First-principles data

Crystal  Case  Method  Remark  Result
Ru(0001) surface with a 1/4 ML p(2×2) oxygen adlayer in hcp hollow sites  C atom (bonded to O and 3 C; one of 4 alike) of intact adsorbed Hf(OtBu)4, θ = 0.57 nm⁻²  r²SCAN ΔSCF on r²SCAN+rVV10 geometries  its lab check passed, but had no case like this; a bond of the surface opens  C 1s BE (vs. EF, one-point calibration to experiment) 286.19 eV
dissociation Si₂H₆* → SiH₃SiH₂* + H* on the mixed Ni/Si-terminated NiSi(111) surface precovered with 1.9 dmap per nm²  1.54 nm² cell, dmap: 1-dimethylamino-2-propoxide  RPBE//rev-vdW-DF2  not checked against measurements; an adsorbed state may be short-lived; the layer rearranges into a lower form than its reference; the layer has a lower arrangement that the search missed  surface reaction energy ΔE, each adsorbate in its own cell -1.29 eV